First-principles data

Within MACE-MPA-0+D3(BJ) (machine-learned potential), Lu2InSbO6 [R3] is found to have a Debye temperature from elastic constants of 289.9 K.
A sheet of BiSbSe2Te [R3m] (3 layers) was studied in r2SCAN+D4 (remark: doubtful), where its electron affinity χ equals 4.6 eV.